Simulation summary

P2PdPt3Te6 (space group C2/m) / optB88-vdW (remark: doubtful: it includes the strain energy of another functional's geometry) / energy of mixing from Pd2PTe3 and Pt2PTe3 in the P-3m1 structure 3.531 meV/atom
PdPtPTe3 (space group C2/m) / HSE12 (remark: doubtful: it includes the strain energy of another functional's geometry) / energy of mixing from Pd2PTe3 and Pt2PTe3 in the P-3m1 structure 4.982 meV/atom